Computed values

an isolated pair of neutral Ca and Y atoms, lowest electronic state found; scalar-relativistic r²SCAN; HOMO energy at 0.25 Å: -3.62 eV; HOMO energy at 0.3 Å: -3.99 eV; HOMO energy at 0.35 Å: -4.47 eV; HOMO energy at 0.4 Å: -2.73 eV; HOMO energy at 0.45 Å: -2.73 eV; HOMO energy at 0.5 Å: -2.89 eV
isolated Cu⁰–Pd⁰ atom pair, putative electronic ground state; scalar-relativistic r²SCAN; HOMO energy at 0.3 Å: -5.20 eV; HOMO energy at 0.35 Å: -4.17 eV; HOMO energy at 0.4 Å: -5.57 eV; HOMO energy at 0.45 Å: -4.88 eV; HOMO energy at 0.5 Å: -5.10 eV; HOMO energy at 0.6 Å: -5.00 eV
isolated Mg⁰–Cd⁰ atom pair, putative electronic ground state; scalar-relativistic r²SCAN; HOMO energy at 0.2 Å: -7.44 eV; HOMO energy at 0.25 Å: -7.47 eV; HOMO energy at 0.3 Å: -7.38 eV; HOMO energy at 0.35 Å: -6.74 eV; HOMO energy at 0.4 Å: -5.63 eV; HOMO energy at 0.45 Å: -5.91 eV
an isolated pair of neutral Cr and Sr atoms, lowest electronic state found; scalar-relativistic r²SCAN; HOMO energy at 1.2 Å: -3.99 eV; HOMO energy at 1.3 Å: -3.56 eV; HOMO energy at 1.4 Å: -3.24 eV; HOMO energy at 1.5 Å: -3.00 eV; HOMO energy at 1.6 Å: -2.88 eV; HOMO energy at 1.8 Å: -2.97 eV
isolated Na⁰–W⁰ atom pair, putative electronic ground state; scalar-relativistic r²SCAN; HOMO energy at 0.25 Å: -4.51 eV; HOMO energy at 0.3 Å: -4.91 eV; HOMO energy at 0.35 Å: -4.87 eV; HOMO energy at 0.4 Å: -4.91 eV; HOMO energy at 0.45 Å: -4.89 eV; HOMO energy at 0.5 Å: -4.83 eV
an isolated pair of neutral Si and Ba atoms, lowest electronic state found; scalar-relativistic r²SCAN; HOMO energy at 0.25 Å: -2.94 eV; HOMO energy at 0.3 Å: -3.24 eV; HOMO energy at 0.35 Å: -2.82 eV; HOMO energy at 0.4 Å: -2.91 eV; HOMO energy at 0.45 Å: -3.04 eV; HOMO energy at 0.5 Å: -3.13 eV
an isolated pair of neutral Mn and Ba atoms, lowest electronic state found; scalar-relativistic r²SCAN; HOMO energy at 2.2 Å: -3.28 eV; HOMO energy at 2.4 Å: -2.98 eV; HOMO energy at 2.6 Å: -2.66 eV
isolated Ne⁰–Te⁰ atom pair, putative electronic ground state; scalar-relativistic r²SCAN; HOMO energy at 0.2 Å: -2.08 eV; HOMO energy at 0.25 Å: -2.88 eV; HOMO energy at 0.3 Å: -2.21 eV; HOMO energy at 0.35 Å: -5.08 eV; HOMO energy at 0.4 Å: -5.31 eV; HOMO energy at 0.45 Å: -4.91 eV
isolated N⁰–Tl⁰ atom pair, putative electronic ground state; scalar-relativistic r²SCAN; HOMO energy at 1.8 Å: -5.37 eV; HOMO energy at 2 Å: -4.87 eV
an isolated pair of neutral Pd atoms, lowest electronic state found; scalar-relativistic r²SCAN; HOMO energy at 0.8 Å: -5.13 eV; HOMO energy at 0.9 Å: -5.14 eV; HOMO energy at 1 Å: -5.32 eV; HOMO energy at 1.1 Å: -5.52 eV; HOMO energy at 1.2 Å: -4.58 eV; HOMO energy at 1.3 Å: -3.80 eV
an isolated pair of neutral Ti and Lu atoms, lowest electronic state found; scalar-relativistic r²SCAN; HOMO energy at 0.7 Å: -4.38 eV; HOMO energy at 0.8 Å: -4.90 eV; HOMO energy at 0.9 Å: -4.04 eV; HOMO energy at 1 Å: -3.81 eV; HOMO energy at 1.1 Å: -3.59 eV; HOMO energy at 1.2 Å: -2.86 eV
isolated P⁰–Xe⁰ atom pair, putative electronic ground state; scalar-relativistic r²SCAN; HOMO energy at 0.6 Å: -3.29 eV; HOMO energy at 0.7 Å: -3.04 eV; HOMO energy at 0.8 Å: -3.96 eV; HOMO energy at 0.9 Å: -3.79 eV; HOMO energy at 1 Å: -3.31 eV; HOMO energy at 1.1 Å: -3.35 eV